gas-phase DEA reaction CH₂SH + e⁻ → HSCH⁻ + H, parent molecule: sulfanylmethyl radical
functional: r²SCAN-D4//ωB97X-D3(BJ)
remark: not checked against measurements
minimum energy thermochemically required for the reaction at 0 K: 3.29 eV